First-principles data

Within ωB97X-D3(BJ), gaseous MoO(NHSi(OSiH3)3)Cl3 is found to have a total dipole moment of 4.44 D. P21/c Hf₀.₅Zr₀.₅O₂ with 3.12% of the cations replaced by Zn, charge-balanced by O vacancies at 1.56% site concentration (film constrained in plane to the (111) net of the polar phase, biaxially strained by 0%, own lowest-energy orientation, alloy modeled by one Zr₁₆Hf₁₅ZnO₆₃ SQS) was studied in r2SCAN+rVV10 (remark: the monoclinic phase is strongly distorted), where its ECN of Zn equals 4.8, its average bond distance of Zn to its bonded neighbors equals 2.084 Å, its ECN of Hf equals 6.2, its average bond distance of Hf to its bonded neighbors equals 2.115 Å, its ECN of Zr equals 6.1 and its average bond distance of Zr to its bonded neighbors equals 2.126 Å. the gas-phase reaction InMe2(OiPr) + NH3 → InMe2(NH2) + iPrOH was studied in PBE0-D3(BJ) (remark: not checked against measurements; the saddle lies below the separated products; the reactants first form a complex; the barrier from the reactants' complex may be much higher), where its Δ‡H (one step, 298 K, from separated reactants) equals -38.9 kJ mol⁻¹ and its single-step activation entropy from isolated reactants at T = 298 K, p = 1 bar equals -164 J/(mol K). Within ωB97M-V//ωB97X-D3(BJ), gaseous Mn(CO) (name: carbonylmanganese) is found to have a 2S+1 (ground state) of 6. Within HSE06-D3(BJ)//r2SCAN+rVV10, the reaction O-H* + O-SiH2Cl* → (O)2SiH2* + HCl (later ligand exchange; following O-H* + SiH2Cl2 → O-SiH2Cl* + HCl; the grafted Si is bonded to one O of the surface) on Si(100)-(2×1) with 0.5 ML OH and 0.5 ML H, one of each per dimer, every OH on the same side of the dimer row (1.18 nm² supercell) (remark: not checked against measurements) is found to have a ΔE_rxn (separated products) of 0.62 eV, a ΔE_rxn (adsorbed products, before desorption) of 0.32 eV and a desorption energy of the gaseous product of 0.30 eV. *BH₂I → *BH₂ + *I over Mo(321) was studied in RPBE//rev-vdW-DF2 (remark: no saddle was found on the path), where its maximum energy along the proposed reaction path, relative to the adsorbed reactant equals 0.00 eV and its highest energy on the proposed pathway, relative to the vapour-phase reactant equals -2.36 eV. Within scalar-relativistic ωB97M-V, a neutral Cd atom interacting with a neutral Ir atom in vacuum (lowest-lying state found, measured from the free-atom dissociation limit) (remark: not checked against measurements; lacks spin-orbit coupling, which matters here) is found to have a V(r = 1.1 Å) of 181.4 eV, a V(r = 1.2 Å) of 117.8 eV, a V(r = 1.3 Å) of 76.72 eV, a V(r = 1.4 Å) of 50.09 eV, a V(r = 1.5 Å) of 32.76 eV and a V(r = 1.6 Å) of 21.35 eV. single Pt atom on freestanding monolayer h-BN with one B vacancy was studied in HSE06+rVV10 on r2SCAN+rVV10 geometries (remark: not checked against measurements; leaving the opening costs more), where its E_b for penetration through the sheet, from the landing site equals 1.38 eV. Within B2GP-PLYP-D3(BJ)//ωB97X-D3(BJ), dissociative ionization of gas-phase CH₂CHO by electron impact to give C₂H₃⁺ + O + 2e⁻ (parent molecule: vinoxy radical) (remark: not checked against measurements) is found to have a thermodynamic threshold energy at 0 K of 13.95 eV. Within optB88-vdW//rev-vdW-DF2, CH₂CCCHCHCHCC(ads) → CH₂CCCHCHCH(ads) + C2(ads) on mixed-terminated (Al/Ir) IrAl(110) (remark: the same calculation in rev-vdW-DF2 missed its lab check) is found to have a forward activation barrier from the adsorbed reactant of 1.25 eV. gaseous ZnEt(NHMe) (name: ethyl(methylamido)zinc) was studied in binary-encounter-Bethe (BEB) theory on Hartree-Fock orbitals with an ωB97M-V threshold (remark: not checked against measurements), where its peak electron-impact TICS equals 14.0 Å² and its electron energy at the peak of the ionisation cross section equals 77 eV. Within HSE06 on r2SCAN geometries, a Ga atom (neighbours O at 1.80, 1.84, 1.87 and 1.88 Å; nearest metal Ga at 3.13 Å; 4.11 Å from the defect) at an O vacancy (charge +1; the missing O was bonded to 3 Ga; nearest metals Ga at 1.6 Å, Ga at 2.8 Å, Ga at 2.9 Å, Ga at 3.2 Å and Ga at 3.3 Å) in amorphous-phase Ga₂O₃ (remark: a learned potential made the glass; this form is never the stable one in HSE06) is found to have a spin-up minus spin-down s-electron count in the atomic PAW sphere of 0.006 electrons, a p spin population ρ_p inside the atom's PAW sphere of 0.006 electrons and a local d spin magnetization in the PAW sphere of 0.001 electrons. A C atom (in C2H5O; bonded to 2 H, O and C) of reacted MeCHO (turned into C2H5O (with H from the slab, on Ru)) on Ru(0001) with 1 ML of H in fcc sites (adsorbate coverage of 0.99 per nm²) was studied in PBEsol ΔSCF on r2SCAN+rVV10 geometries (remark: not checked against measurements; other products may be lower), where its core-level C 1s binding-energy shift (relative to C bonded to H, O and C in gaseous MeCHO, after adding the adsorbate-free surface's work function) equals -2.96 eV. Within RPBE, a single Cu adatom on 1 ML pseudomorphic Nb/W(110) (remark: not checked against measurements; the added element's arrangement is assumed) is found to have a lowest hopping diffusion barrier of 0.213 eV. *CNH → *CN + *H over Cu(111) was studied in r2SCAN+rVV10//rev-vdW-DF2 (remark: the same calculation in rev-vdW-DF2 missed its lab check), where its forward activation barrier from the adsorbed reactant equals 0.87 eV. wurtzite AlN with P on 2.08% of the anion sites (stress-free, Al48PN47 cell, single domain) was studied in r2SCAN (remark: the same calculation in r2SCAN+rVV10 missed its lab check), where its piezo coefficient d33 equals 5.0 pm/V, its piezo coefficient d31 equals -2.0 pm/V, its piezo coefficient d15 equals -2.5 pm/V and its effective piezoelectric coefficient d33,f of a clamped film along c equals 3.89 pm/V.